Relaxed structures from a DFT study of the gas-phase ligand exchange Ru(CH3)Cp(CO)2 + AlCl3 → RuCpCl(CO)2 + Al(CH3)Cl2

They can include metastable forms and fragments. Learned potentials proposed many of the starting structures.

The products' complex (1 Al, 8 C, 3 Cl, 8 H, 2 O and 1 Ru atoms, singlet), relaxed in ωB97X-D3(BJ):
23
pbc="F F F"
Ru 0.806 1.06 0.038
C -2.263 -2.048 -1.041
H -1.952 -2.247 -0.002
H -3.063 -1.288 -1.026
H -2.718 -2.98 -1.418
C -0.854 0.203 1.276
H -1.82 -0.044 0.836
C -0.488 1.463 1.809
H -1.14 2.329 1.915
C 0.902 1.385 2.191
H 1.486 2.175 2.662
C 1.357 0.063 1.906
H 2.361 -0.318 2.092
C 0.277 -0.673 1.319
H 0.309 -1.704 0.973
C 2.396 0.493 -0.852
O 3.378 0.169 -1.321
C 1.114 2.87 -0.452
O 1.292 3.973 -0.673
Al -0.801 -1.543 -2.228
Cl -0.456 0.723 -1.984
Cl 1.096 -2.408 -1.711
Cl -1.216 -1.652 -4.307

The reactants' complex (1 Al, 8 C, 3 Cl, 8 H, 2 O and 1 Ru atoms, singlet), relaxed in ωB97X-D3(BJ):
23
pbc="F F F"
Ru 0.06 0.772 -0.019
C -1.516 -0.118 -1.143
H -1.67 -1.142 -0.774
H -2.432 0.471 -0.987
H -1.317 -0.173 -2.221
C -1.286 0.438 1.765
H -2.255 -0.048 1.659
C -1.035 1.833 1.639
H -1.783 2.607 1.476
C 0.379 2.041 1.822
H 0.891 3.002 1.807
C 0.982 0.777 2.039
H 2.042 0.593 2.209
C -0.047 -0.228 1.984
H 0.091 -1.301 2.11
C 1.179 -0.32 -0.9
O 1.886 -1.099 -1.437
C 0.098 2.09 -1.368
O 0.107 2.893 -2.178
Al 1.486 -2.992 -1.829
Cl 3.396 -3.788 -2.122
Cl 0.512 -3.518 -0.031
Cl 0.234 -2.791 -3.499
